DFT results

| formula | space group | system | method | remark | result |
|---|---|---|---|---|---|
| wurtzite aluminium nitride | P6_3mc | nearest-neighbor B_Al–B_Al pair, charge -1, spin 1/2, about C1 symmetry, nucleus: N with 1 B at 1.58 Å and 3 Al at 1.91 to 1.92 Å, 1.58 Å from the atom with the most spin | DD-PBE0 on HSE06 geometries | this charge is never the stable one | isotropic ¹⁴N hfcc 13.2 MHz; dipolar hyperfine coupling T of ¹⁴N (A∥ = A_iso + 2T) 2.03 MHz; C_Q(¹⁴N) 1.40 MHz; spin density integrated over the atom's Voronoi cell 0.046 electrons |
| wurtzite gallium mononitride | P6_3mc | nearest-neighbor F_i–Ca_Ga pair, charge -1, spin 1/2, about C1 symmetry, nucleus: N with 4 Ga at 1.94 to 1.96 Å, 2.72 Å from the atom with the most spin | HSE06 hybrid DFT | - | isotropic ¹⁴N hfcc 13.2 MHz; dipolar hyperfine coupling T of ¹⁴N (A∥ = A_iso + 2T) 5.15 MHz; spin density integrated over the atom's Voronoi cell 0.095 electrons; s-projected spin magnetization within the atom's PAW sphere 0.006 electrons; local p-channel spin population (PAW-sphere projection) 0.069 electrons |